First-principles data

At the r2SCAN+U level, F10 Fe3 Ni2 (C2/m, no. 12) shows a density of 4.35 g/cm³ and an energy above competing phases of 27 meV/atom.
According to r2SCAN, Eu2BeSi3 (Imm2) has a density of 5.57 g/cm³, an energy above competing phases of 48 meV/atom, a cohesive energy of 4.23 eV/atom and a states at Fermi level of 0.63 per eV per atom.